| Crystal | Symmetry | Theory | E$_{f}$ [eV per atom] |
|---|---|---|---|
| Co3B | I-4 | r²SCAN | -0.1 |
| Hf$_{3}$Rh$_{4}$Al$_{8}$ | Fm-3m | r²SCAN | -0.9 |
| Cs$_{3}$PaNp$_{2}$S$_{6}$ | C2/m | r2SCAN+rVV10 | -1.9 |
| TlScP$_{2}$S$_{6}$ | Fdd2 | r2SCAN+rVV10 | -0.8 |
| Y$_{4}$CoAu | P-1 | r²SCAN | -0.3 |
| C$_{30}$H$_{28}$S$_{2}$ | P-1 | r2SCAN+rVV10 | 0.0 |
| Ba$_{2}$SiTe$_{5}$ | Cm | r2SCAN+rVV10 | -1.1 |
| Zr$_{2}$PdPtSn$_{2}$ | Pm | r²SCAN | -1.0 |